formula; system; functional; remark; result
aqueous oxidation of the Si-Si bond of SiF-Si under the dimer of a nine-atom cage cut from Si(100) and capped with H (a cluster model of silicon) by H2O2; 3 extra explicit H2O, [etchant] = 1 M, multistep oxidation pathway; ωB97M-V/C-PCM//B3LYP-D4; this method missed its lab check; "G(reactant complex) − G(separated reactants) at 25 °C 27.7 kJ/mol; free energy of TS1 (Si–O formation with H transfer) relative to the isolated reactants at 25 °C 79.1 kJ/mol; Gibbs free energy of the intermediate (adduct) relative to the separated reactants at 25 °C 82.2 kJ/mol; ΔG‡ of TS2 measured from the separated reactants at 25 °C (Si–O formation with Si–Si and O–O scission and 2 H transfers) 97.3 kJ/mol; product-complex free energy at 25 °C, referenced to the free reactants -486.7 kJ/mol"
cleavage of the Si–N bond of the silicon nitride cluster model Si(NH2)2(OH)-NHSiH3 by HF in aqueous solution; 3 additional explicit water molecules, 1 M etchant, associative mechanism; DLPNO-CCSD(T)/CBS//B3LYP-D4 plus ωB97M-V/SMD solvation; this method missed its lab check; "G(reactant complex) − G(separated reactants) at 25 °C 0.9 kJ/mol; free energy of the Si–O bond-forming transition state TS1 relative to the isolated reactants at 25 °C 26.9 kJ/mol; relative free energy ΔG of the adduct IM1 at 25 °C (separated reactants taken as zero) 3.7 kJ/mol; free energy of intermediate 2 (an adduct) with respect to the isolated reactants at 25 °C -5.3 kJ/mol; G(TS3, 3 H transfers) − ΣG(isolated reactants) at 25 °C 26.4 kJ/mol; Int3 adduct free energy vs. free reactants (25 °C) -44.3 kJ/mol"
reaction of the HF2⁻ ion with Si(GeH3)2F-H (a cluster model of SiGe) in water that breaks the Si-H bond; 3 additional explicit water molecules, 1 M etchant, associative mechanism; PBE0-D3(BJ)/SMD//B3LYP-D4; this method missed its lab check; "G(reactant complex) − G(separated reactants) at 25 °C 27.5 kJ/mol; relative free energy ΔG of the adduct IM1 at 25 °C (separated reactants taken as zero) 18.9 kJ/mol; G(TS2) − G(separated reactants) for the Si–F bond-forming and H-transfer step at 25 °C 62.6 kJ/mol; free energy of intermediate 2 (an adduct) with respect to the isolated reactants at 25 °C 55.3 kJ/mol; Gibbs energy of the third transition state relative to the separated reactants (Si-H breaks and H transfer, 25 °C) 60.4 kJ/mol; product-complex free energy at 25 °C, referenced to the free reactants -67.4 kJ/mol"
the aqueous cleavage of the Si-Ge bond of Si(GeH3)(OH)2-GeH3 (a cluster model of SiGe) by water; 3 further explicit waters, in pure water, associative path; r2SCAN-D4/SMD//B3LYP-D4; this method missed its lab check; "G(reactant complex) − G(separated reactants) at 25 °C 5.0 kJ/mol; relative free energy ΔG of the adduct IM1 at 25 °C (separated reactants taken as zero) 58.7 kJ/mol; Gibbs energy at 25 °C of the second transition state, where the silicon–germanium bond breaks, referenced to infinitely separated reactants 65.4 kJ/mol; free energy of intermediate 2, with the bond cleaved and a new group on the centre, relative to the isolated reactants at 25 °C 42.9 kJ/mol; product-complex free energy at 25 °C, referenced to the free reactants -76.9 kJ/mol"